Calculated properties

When Al6Rh5Fe (space group No. 164) is calculated with r²SCAN, the mean atomic volume is 12.9 A^3/atom.